Calculated properties

| compound | case | method | remark | shortest bond from adsorbate Ni to surface Si [Å] | shortest bond from adsorbate Ni to surface Ni [Å] | shortest bond from adsorbate Cl to surface Ni [Å] | shortest bond from adsorbate Cl to surface Si [Å] | longest Ni-Cl bond length within the adsorbate [Å] |
|---|---|---|---|---|---|---|---|---|
| NiCl2 on Ni/Si-terminated NiSi(111) in the presence of preadsorbed chlorine (6.9 × 10¹⁴ atoms/cm²) | slab area 1.16 × 10⁻¹⁴ cm² per cell | rev-vdW-DF2 | the layer rearranges into a higher form than its reference, and a lower one may exist | 2.26 | 2.51 | 2.43 | 2.14 | 2.33 |